DFT results

Cs2Au2SnS4 (space group Fddd), neutral vacant S site, 36-atom simulation cell, with respect to the elemental phases by PET-OMat-S (machine-learned potential) -> defect formation enthalpy ΔH_f 1.3 eV
In4P3As(11-20) surface (space group P3m1), film 10.5 angstroms in thickness by r²SCAN+D3(BJ)-ATM -> ionization potential (IP) 5.4 eV
WTe2 (space group Pmn21) by r²SCAN+rVV10 -> atomic volume 26 Å^3/atom
Ca3Pt2In3 (space group P31m), Pd at the Pt position, 1 out of 6 by LDA (remark: doubtful: it includes the strain energy of another functional's geometry) -> ΔE_sub 0.3 eV
TaNbC2 (space group P4/nmm), neutral vacant Ta site, 32 atoms per supercell by r²SCAN+SOC -> density of states N(E) averaged over approximately E_F ± 0.4 eV 0.303 states/eV per atom
AuAg2 (space group Fddd), Pd at the Au position, 1 out of 8 by r²SCAN -> density of states N(E) averaged over approximately E_F ± 0.4 eV 0.288 states/eV per atom
Sc5Ru4Au(110) surface (space group P4/mmm), film 9.1 angstroms in thickness by LDA -> density of states N(E) averaged over approximately E_F ± 0.2 eV 0.859 states/eV per atom
MnRh2S4 (space group I41/amd), Al at the Rh position, 1 out of 8 by HSE06 -> ΔE_sub -1.5 eV
HfTiCu(110) surface (space group I4mm), film 10.7 angstroms in thickness by GGA-PBEsol -> E_vac − E_F 4.0 eV
Hf3Co2Ga4 (space group P-6), Sn substituting for Ga (9-fold site), 8.33% Sn by r²SCAN -> density of states N(E) averaged over approximately E_F ± 0.4 eV 0.440 states/eV per atom
ZrCo3B2 (space group R-3m), Hf at the Zr position (site 1 of 2), 1 out of 6 by r²SCAN+SOC -> ΔE_sub -0.1 eV
AuAg4, (10-11)-cut slab, approximately 10 Å thick, {733} in cubic notation, with indium replacing the outermost silver by GGA-PBEsol -> ⟨d_NN⟩ 2.815 Å, vertical distance between the top and bottom atoms 9.554 Å, shortest interatomic distance between a substituted site and the remainder of the film 2.864 Å